{"compound": "ferroelectric orthorhombic HfO2", "method": "SevenNet-l3i5 (machine-learned potential)", "E − E(P21/c) [meV/atom]": 27.07}